Calculated properties

* α-quartz silica, substitutional Sc impurity at the Si site, charge state -1: r2SCAN (remark: such values missed their lab check) initial-state O 1s binding-energy shift from the perfect crystal (mean over 4 atoms 1.9 Å from the defect's centre) -2.26 eV, initial-state O 1s binding-energy shift from the perfect crystal (one atom 3.5 Å from the defect's centre, the lower in value of 2 sorts there) -0.84 eV, initial-state O 1s binding-energy shift from the perfect crystal (mean over 2 atoms 3.5 Å from the defect's centre, the higher in value of 2 sorts there) -0.66 eV, initial-state O 1s binding-energy shift from the perfect crystal (mean over 2 atoms 3.6 Å from the defect's centre, the lower in value of 2 sorts there) -0.91 eV, initial-state O 1s binding-energy shift from the perfect crystal (one atom 3.6 Å from the defect's centre, the higher in value of 2 sorts there) -0.84 eV, initial-state O 1s binding-energy shift from the perfect crystal (one atom 4.0 Å from the defect's centre) -0.69 eV
* monoclinic HfO2 [P21/c], S on O's site next to interstitial F, charge -1, on the O site with 3 Hf at 2.04 to 2.14 Å: r2SCAN (remark: such values missed their lab check) initial-state O 1s binding-energy shift from the perfect crystal (one atom 2.4 Å from the defect's centre) -0.39 eV, initial-state O 1s binding-energy shift from the perfect crystal (mean over 2 atoms 2.7 Å from the defect's centre) -0.10 eV, initial-state O 1s binding-energy shift from the perfect crystal (one atom 3.0 Å from the defect's centre) -0.49 eV, initial-state O 1s binding-energy shift from the perfect crystal (one atom 3.1 Å from the defect's centre) -0.42 eV, initial-state O 1s binding-energy shift from the perfect crystal (one atom 3.2 Å from the defect's centre, the lower in value of 2 sorts there) -0.39 eV, initial-state O 1s binding-energy shift from the perfect crystal (one atom 3.2 Å from the defect's centre, the higher in value of 2 sorts there) -0.33 eV
* monoclinic ZrO2 [P21/c], Al on Zr's site next to a vacancy of O, charge +1, on the O site with 3 Zr at 2.05 to 2.16 Å: r2SCAN (remark: such values missed their lab check) initial-state O 1s binding-energy shift from the perfect crystal (one atom 5.0 Å from the defect's centre) 0.38 eV, initial-state O 1s binding-energy shift from the perfect crystal (one atom 5.1 Å from the defect's centre) 0.38 eV, initial-state O 1s binding-energy shift from the perfect crystal (one atom 5.3 Å from the defect's centre) 0.48 eV
* InGaZnO4 [P2/m], vacancy of Ga next to interstitial H, Ga and Zn ordered in rows, charge -2: r2SCAN (remark: such values missed their lab check) initial-state O 1s binding-energy shift from the perfect crystal (one atom 1.4 Å from the defect's centre) 0.06 eV, initial-state O 1s binding-energy shift from the perfect crystal (one atom 2.0 Å from the defect's centre) -1.46 eV, initial-state O 1s binding-energy shift from the perfect crystal (mean over 2 atoms 2.4 Å from the defect's centre) -1.75 eV, initial-state O 1s binding-energy shift from the perfect crystal (one atom 2.8 Å from the defect's centre) -1.17 eV, initial-state O 1s binding-energy shift from the perfect crystal (mean over 2 atoms 3.6 Å from the defect's centre) -0.49 eV, initial-state O 1s binding-energy shift from the perfect crystal (mean over 2 atoms 4.1 Å from the defect's centre) -0.95 eV
* α-alumina [R$\bar{3}$c], interstitial Rh, charge state -1: r2SCAN (remark: such values missed their lab check) initial-state O 1s binding-energy shift from the perfect crystal (one atom 1.0 Å from the defect's centre) -1.12 eV, initial-state O 1s binding-energy shift from the perfect crystal (one atom 2.7 Å from the defect's centre) -0.30 eV, initial-state O 1s binding-energy shift from the perfect crystal (one atom 2.8 Å from the defect's centre, the 4th highest in value of 4 sorts there) -0.73 eV, initial-state O 1s binding-energy shift from the perfect crystal (one atom 2.8 Å from the defect's centre, the 3rd highest in value of 4 sorts there) -0.54 eV, initial-state O 1s binding-energy shift from the perfect crystal (one atom 2.8 Å from the defect's centre, the 2nd highest in value of 4 sorts there) -0.29 eV, initial-state O 1s binding-energy shift from the perfect crystal (one atom 2.8 Å from the defect's centre, the highest in value of 4 sorts there) -0.13 eV
* β-gallium oxide, substitutional Sb impurity at the Ga site, q = 0, 6-fold coordinated Ga site, host Ga–O bond lengths 1.94–2.07 Å: r2SCAN (remark: such values missed their lab check) initial-state O 1s binding-energy shift from the perfect crystal (one atom 2.1 Å from the defect's centre, the lower in value of 2 sorts there) -0.24 eV, initial-state O 1s binding-energy shift from the perfect crystal (mean over 2 atoms 2.1 Å from the defect's centre, the higher in value of 2 sorts there) 0.23 eV, initial-state O 1s binding-energy shift from the perfect crystal (one atom 2.2 Å from the defect's centre) -0.03 eV, initial-state O 1s binding-energy shift from the perfect crystal (mean over 2 atoms 2.4 Å from the defect's centre) -0.19 eV, initial-state O 1s binding-energy shift from the perfect crystal (mean over 2 atoms 3.3 Å from the defect's centre) 0.23 eV
* ordered Hf$_{0.5}$Zr$_{0.5}$O$_{2}$ [Pc], defect pair of a substitutional Si impurity at the Hf site and the O vacancy, +2 charge state, polar o-phase, Hf and Zr ordered on alternate (001) planes, O site with O–Hf = 2.04–2.14 Å (×2) and O–Zr = 2.17 Å (×1): r2SCAN (remark: such values missed their lab check) initial-state O 1s binding-energy shift from the perfect crystal (one atom 3.1 Å from the defect's centre) 0.48 eV, initial-state O 1s binding-energy shift from the perfect crystal (one atom 3.3 Å from the defect's centre, the lower in value of 2 sorts there) -0.25 eV, initial-state O 1s binding-energy shift from the perfect crystal (one atom 3.3 Å from the defect's centre, the higher in value of 2 sorts there) 0.26 eV, initial-state O 1s binding-energy shift from the perfect crystal (one atom 3.4 Å from the defect's centre, the lower in value of 2 sorts there) 0.33 eV, initial-state O 1s binding-energy shift from the perfect crystal (one atom 3.4 Å from the defect's centre, the higher in value of 2 sorts there) 0.73 eV, initial-state O 1s binding-energy shift from the perfect crystal (one atom 3.7 Å from the defect's centre) 0.32 eV
* bixbyite indium oxide, substitutional N impurity at the O site, charge state -1: r2SCAN (remark: such values missed their lab check) initial-state O 1s binding-energy shift from the perfect crystal (mean over 4 atoms 2.9 Å from the defect's centre) -0.61 eV, initial-state O 1s binding-energy shift from the perfect crystal (one atom 3.0 Å from the defect's centre) -0.44 eV, initial-state O 1s binding-energy shift from the perfect crystal (mean over 2 atoms 3.3 Å from the defect's centre) -0.41 eV, initial-state O 1s binding-energy shift from the perfect crystal (mean over 2 atoms 3.4 Å from the defect's centre) -0.40 eV, initial-state O 1s binding-energy shift from the perfect crystal (mean over 2 atoms 3.6 Å from the defect's centre) -0.36 eV